DFT results

Hg₂ZnS₂Se [I4̄m2] by Stillinger-Weber (force field) → cell volume per atom 24.1 Å³ per atom
Si₇Ge₄Sn₃ [Cm] by PET-OMat-S (machine-learned potential) → lowest zone-centre optic mode frequency (negative when imaginary) 45.35 1/cm
MnFeNi₂P₂ [Pmn2₁] by PET-OMat-S (machine-learned potential) → VRH shear modulus G 64.43 GPa, modulus of elasticity (Hill average) 172.8 GPa
MgTiOs2C4 [P4mm] by DFT (LDA) (remark: doubtful: it includes the strain energy of another functional's geometry) → ΔEf 0.52 eV per atom
MgMnOS [Cm] by MACE-MPA-0 (machine-learned potential) → cell volume per atom 14.6 Å³ per atom
Ba₂CuTeSe₆ [I4/m] by DFT (PBEsol) → ΔEf -0.84 eV per atom
ordered In₀.₅Ga₀.₅N [Pmc2₁], uniaxial [001] strain of -1% by PET-MAD-S 1.6+D3(BJ) (machine-learned potential) → cell volume per atom 13.1 Å³ per atom
LuNiF₆ [P4₂/mcm] by PBE+U → ΔEf -3.12 eV per atom
La₂Au₂GeIn [P3m1], +3% strain along the [11̄00] axis, no transverse cell relaxation by DFT (r2SCAN) → density of states N(E) averaged over approximately EF ± 0.2 eV 0.566 states/eV per atom, strain-induced change in total energy 8.331 meV atom⁻¹, uniaxial tensile stress (negative in compression) 3.451 GPa
BaPbTi₂O₆ [Pm], -1% equibiaxial strain in (001) by DFT (PBEsol) → unit-cell edge length a 3.903 Å, b lattice parameter 5.571 Å, length of lattice vector c 5.710 Å, density ρ 7.173 g/cm^3, average nearest-neighbor distance 2.030 Å, minimum distance from Pb to its nearest neighbors 2.479 Å
YScO₃ [Pm3̄m] by SevenNet-0 (machine-learned potential) → cell volume per atom 13.0 Å³ per atom
Ba₂TiSnO₆ [Fm3̄m], +0.75% equibiaxial strain in (110) by DFT (PBE) → density ρ 6.410 g/cm^3, average nearest-neighbor distance 2.190 Å, minimum distance from Ti to its nearest neighbors 1.999 Å, maximum distance from Ti to its first-shell neighbors 2.012 Å, relative change in the (110) interplanar spacing -0.447 %
Ta₆PtAl [P4̄m2] by DFT (PBEsol) → density ρ 16.00 g/cm^3, average nearest-neighbor distance 2.634 Å, unit-cell edge length a 5.133 Å, length of lattice vector c 10.30 Å, ⟨d⟩ from the Ta site to its 14 NNs 2.987 Å
ordered NiGe₀.₂₅Si₀.₇₅ [R3] by PET-OMat-S (machine-learned potential) → lowest zone-centre optic mode frequency (negative when imaginary) 104.8 1/cm
LiNbO3-type TiFeO₃ by DFT (PBEsol) → ΔEf -2.27 eV per atom [experiment: TiFeO3 (ilmenite, R-3): formation enthalpy = -295.6 kcal/mol (298 K)]
Zr₂NbN₃ [C2/m] by MACE-MPA-0 (machine-learned potential) → E − E(Immm ordering) 6.251 meV atom⁻¹
SnSi5C4Ge2 [Cm], +2.25% biaxial strain in the (010) plane by SevenNet-l3i5 (machine-learned potential) → cell volume per atom 15.0 Å³ per atom
Ba₃TaZr₂O₉ [P4/mmm] by MACE-MPA-0 (machine-learned potential) → ΔEf -3.26 eV per atom
ordered Mg₀.₅Hg₀.₅S [R3m] by PET-MAD-S 1.6 (machine-learned potential) → lowest zone-centre optic mode frequency (negative when imaginary) 47.25 1/cm
Fe₃Co₃Pd₂Ni₄ [Cm], uniaxial [100] strain of +1.2% by EAM (force field) → strain-induced change in total energy 0.701 meV atom⁻¹, uniaxial tensile stress (negative in compression) 1.646 GPa
InAl₂GaO₆ [R3], +1% equibiaxial strain in (0001) by DFT (PBE) → unit-cell edge length a 5.120 Å, length of lattice vector c 13.41 Å, density ρ 5.474 g/cm^3, average nearest-neighbor distance 1.937 Å, minimum distance from O to its nearest neighbors 1.899 Å, maximum distance from O to its first-shell neighbors 2.106 Å
Fe₂PtPd [Pmmm] by DFT (PBEsol) → net magnetization 1.62 μB per atom
ordered Ge₀.₂₅Sn₀.₇₅ [P2/m] by DFT (LDA) → density ρ 5.766 g/cm^3, average nearest-neighbor distance 2.647 Å, unit-cell edge length a 7.678 Å, b lattice parameter 4.431 Å, length of lattice vector c 7.706 Å, lattice angle β of the conventional cell 109.6 deg
GaAlSb2 [R3m] by GW (G0W0@PBE) → theoretical Eg^dir 0.628 eV